Computed values

Crystal & Space group & Method & K$_0$ [GPa] \\
\hline
hexagonal Rb$_2$AgAuTe$_2$ & P-6m2, hexagonal & PET-MAD-S 1.6+D3(BJ) (machine-learned potential) & 30 \\